{"compound": "ordered Mg₀.₄Zn₀.₆S(100) surface", "space_group": "I-4m2", "system": "7.7 Å film", "method": "HISS", "theoretical smallest direct gap [eV]": 4.351}
{"compound": "intermetallic MnCuFe₃Al₃", "space_group": "Imm2", "method": "MACE-MPA-0 (machine-learned potential)", "energy of mixing from Mn2Fe3Al3 and Cu2Fe3Al3 in the Immm structure [meV/atom]": 20.80}
{"compound": "InB4N4P", "space_group": "R3m", "method": "hybrid DFT (HSE06)", "formation energy [eV/atom]": -0.1}
{"compound": "ordered PbSe₀.₆₂₅Te₀.₃₇₅", "space_group": "C2/m", "system": "Sb_Te defect (site 1 of 2), 1 in 9", "method": "PET-MAD-S 1.6 (machine-learned potential)", "substitution energy [eV]": 0.9}
{"compound": "ordered Ir₃In₀.₅Al₀.₅", "space_group": "P4/mmm", "system": "neutral Al_Ir defect (next to 4 Al and 8 Ir), 32-atom cell", "method": "DFT (r2SCAN)", "density of states within about 0.4 eV of the Fermi level [states/eV per atom]": 0.904}
{"compound": "magnesium gold phosphide MgAuP", "space_group": "P3m1", "system": "(11-20) surface, 10.3 Å film", "method": "hybrid DFT (HSE06)", "remark": "doubtful: this k-mesh is coarse for a metal", "electron affinity [eV]": 4.6}
{"compound": "Ni4CuAl5", "space_group": "P4/mmm", "system": "(110) surface, 8.2 Å film", "method": "optB88-vdW", "remark": "doubtful", "density of states within about 0.2 eV of the Fermi level [states/eV per atom]": 0.438}
{"compound": "strontium gold silicide SrAu₃Si₂", "space_group": "C2/m", "system": "(100) surface, 7.3 Å film", "method": "PET-OMat-S (machine-learned potential)", "surface energy [J/m2]": 0.6}
{"compound": "Ag₂HgGeS₃Se(010) surface", "space_group": "Cm", "system": "15.9 Å film", "method": "HISS+SOC", "ionization potential [eV]": 7.0}
{"compound": "intermetallic ThOs₂", "space_group": "Fd-3m", "method": "mBEEF", "density of states within about 0.4 eV of the Fermi level [states/eV per atom]": 0.895}
{"compound": "molybdenum manganese telluride Mo₆MnTe₆", "space_group": "C2/m", "system": "neutral Moᵢ defect, 26-atom cell", "method": "hybrid DFT (HSE06)", "remark": "not the ground state; doubtful", "net spin moment of the cell [μB]": 5.599, "largest spin moment on one atom [μB]": 4.253}
{"compound": "GaAl₂PAs₂(100) surface", "space_group": "Immm", "system": "7.2 Å film", "method": "DFT (r2SCAN)", "density of states within about 0.2 eV of the Fermi level [states/eV per atom]": 0.206}
{"compound": "barium gold phosphide Ba₂AuP", "space_group": "R-3m", "method": "MACE-MPA-0 (machine-learned potential)", "formation energy [eV/atom]": -0.9}
{"compound": "zirconium gold arsenide Zr₄AuAs", "space_group": "P4/mcc", "method": "SevenNet-0 (machine-learned potential)", "lowest optical phonon at the zone centre (negative if imaginary) [cm⁻¹]": 13.01}
{"compound": "intermetallic Ni₅Hg", "space_group": "Cmmm", "method": "hybrid DFT (HSE06)", "remark": "doubtful: the cell isn't fully relaxed", "volume [Å³/atom]": 13}
{"compound": "intermetallic Ir₃Rh", "space_group": "C2/m", "system": "neutral Ir_Rh defect, 32-atom cell", "method": "DFT (PBEsol)", "density of states within about 0.4 eV of the Fermi level [states/eV per atom]": 1.004}
{"compound": "La₃Rh₉B₂Sb", "space_group": "P-3m1", "system": "Cl_B defect, 1 in 4", "method": "r2SCAN+SOC", "remark": "doubtful: it includes the strain energy of another functional's geometry", "substitution energy [eV]": 1.8}
{"compound": "intermetallic TiCuAl", "space_group": "I4mm", "system": "neutral V_Ti defect, 27-atom cell, from the pure elements", "method": "DFT (r2SCAN)", "formation energy [eV]": 2.4}
{"compound": "intermetallic MoPt₂Ag(110) surface", "space_group": "P4/mmm", "system": "7.9 Å film", "method": "HISS+SOC", "theoretical band gap [eV]": 0.0}
{"compound": "ordered BeZnTe₀.₅S₁.₅", "space_group": "Cm", "method": "DFT (PBEsol)", "volume [Å³/atom]": 19}
{"compound": "Ni6GeTe2", "space_group": "I4mm", "method": "r2SCAN+SOC", "density of states within about 0.4 eV of the Fermi level [states/eV per atom]": 0.656}
{"compound": "Ba2YO3F", "space_group": "P4/nmm", "system": "(100) surface, 8.7 Å film", "method": "DFT (PBEsol)", "theoretical smallest direct gap [eV]": 2.718}
{"compound": "GdSI", "space_group": "Pmmn", "system": "nanosheet, 2 layers", "method": "rVV10", "theoretical band gap [eV]": 1.5}
{"compound": "intermetallic TiIr₂RhAl₄", "space_group": "R-3m", "method": "r2SCAN+D3(BJ)", "remark": "not the ground state", "density of states within about 0.4 eV of the Fermi level [states/eV per atom]": 0.443, "spin polarisation near the Fermi level [%]": 58.46, "largest spin moment on one atom [μB]": 1.173}
{"compound": "InGaAl₁₀Sb₂As₁₀", "space_group": "Fmm2", "method": "DFT (r2SCAN)", "electron effective mass [m_e]": 0.32}
{"compound": "anti-CdI2-type tantalum hemicarbide", "system": "Ru_Ta defect, 1 in 18", "method": "DFT (PBEsol)", "density of states within about 0.4 eV of the Fermi level [states/eV per atom]": 0.346}
{"compound": "Cu2InAlSe4", "space_group": "I-42m", "system": "(100) surface, 14.2 Å film", "method": "DFT (PBEsol)", "ionization potential [eV]": 4.6}
{"compound": "aluminum oxide(10-10) surface", "space_group": "P6₃/mmc", "system": "10.5 Å film", "method": "rigid-ion Morse (force field)", "surface energy [J/m2]": 2.6, "observed": "Al2O3 (phase not stated): mean surface energy 0.905 J/m² (polycrystal)"}
{"compound": "intermetallic MgScTi₄Co₆", "space_group": "I4/mmm", "method": "OFR2", "remark": "doubtful: it includes the strain energy of another functional's geometry", "formation energy [eV/atom]": -0.4}
{"compound": "intermetallic ZrNb₄Mn₅", "space_group": "P4/mmm", "method": "DFT (r2SCAN)", "formation energy [eV/atom]": 0.0}
{"compound": "ordered AlP₀.₇₅As₀.₂₅", "space_group": "P3m1", "system": "Sb_As defect, 1 in 4", "method": "rMS-RPBEl", "substitution energy [eV]": 1.3}
{"compound": "intermetallic Fe₇Co", "space_group": "Fm-3m", "method": "DFT (PBEsol)", "remark": "doubtful", "formation energy [eV/atom]": 0.1}